formula; space group; case; theory; remark; result; experimental value
Sr₄AlTi₃O₁₂; Im3̄m; -; r2SCAN; the magnetic order is undecided; "maximum local magnetic moment 0.10 Bohr magnetons; μ_0M_s 0.05 T; spin polarization ratio at the Fermi energy (absolute value) 58 %; energy of the lowest non-ferromagnetic order relative to the ferromagnetic state 1 meV per magnetic atom"; -
silver tantalate (AgTaO₃); Pnma; -; r2SCAN; -; "density 9.23 g/cc; energy above the convex hull of competing phases 0 meV per atom; cohesion energy 6.07 eV per atom"; AgTaO3 (perovskite type): density = 9.244 g/cm³ (X-ray cell volume)
lead iodide (PbI₂); Fd3̄m; -; r²SCAN+rVV10; -; ΔEf -0.73 eV per atom; PbI2 (CdI2 type, P-3m1): formation enthalpy = -41.85 kcal/mol (298 K)
FeRh₃Zn₂; P3̄m1; (112̄0) facet; r2SCAN; -; E_surf 2.02 J/m²; -
Y₃O₃(OH)Se; R3̄m; start: r²SCAN, carriers: holes; G₀W₀@r²SCAN, with spin-orbit coupling where it matters, averaged at 300 K, over all directions; -; ⟨mh*⟩ (G₀W₀) 0.66 m_0; -
AgS₂; Pa3̄; -; r²SCAN+rVV10; -; bulk modulus B 71 GPa; -
MnPt2O6; Pnnm; -; r²SCAN+U; -; volume 10.3 Å³/atom; -
AgPt₃F₁₈; R3̄; -; r2SCAN; -; bulk modulus B 10 GPa; -